With r2SCAN shifted to the HSE06 gap + SOC, we obtain for Ba2Ca2Bi3 (C2/m) a refractive index at long wavelengths of 3.25, an electronic permittivity of 10.6, a refractive index at 589 nm of 3.53, a birefringence at long wavelengths of 0.561, a birefringence at 589 nm of 0.417 and an onset of direct absorption at 1 per μm of 0.75 eV. With r2SCAN+rVV10 shifted to the HSE06 gap, we obtain for Ga₂AgTlCl₈ (R-3, #148) a refractive index at long wavelengths of 1.84, an electronic permittivity of 3.38, a refractive index at 589 nm of 1.87, a birefringence at long wavelengths of 0.002, a birefringence at 589 nm of 0.002 and a Abbe number of 36. Calculations on Mg₂CsP₃O₁₀ (Pbcn, #60) with r2SCAN shifted to the HSE06 gap yield a refractive index at long wavelengths of 1.54, an electronic permittivity of 2.36, a refractive index at 589 nm of 1.55, a birefringence at long wavelengths of 0.011, a birefringence at 589 nm of 0.012 and a Abbe number of 81. With r2SCAN shifted to the HSE06 gap, we obtain for Cs2BeF4 (Pnma) a refractive index at long wavelengths of 1.48, an electronic permittivity of 2.20, a refractive index at 589 nm of 1.49, a birefringence at long wavelengths of 0.000, a birefringence at 589 nm of 0.000 and a Abbe number of 94.